{"formula": "Sn(C₂O₄)(OH)⁻ (aq)", "case": "distorted trigonal pyramidal, singlet, ligand bound by 2 carboxyl O; ligand, in any protonation state: oxalate", "xc": "ωB97M-V/SMD//B3LYP-D4 with no outer waters", "lowest Wiberg bond order from Sn to the ligand's carboxyl O": 0.38, "highest Wiberg bond order from Sn to the ligand's carboxyl O": 0.39, "Wiberg bond order from Sn to hydroxide": 0.66}